First-principles data

When Pd3AuCu4Sn4 (I4mm) is calculated with LDA (remark: doubtful: it includes the strain energy of another functional's geometry), the mixing enthalpy with respect to P4/nmm PdCuSn and P4/nmm AuCuSn is 4.578 meV/atom.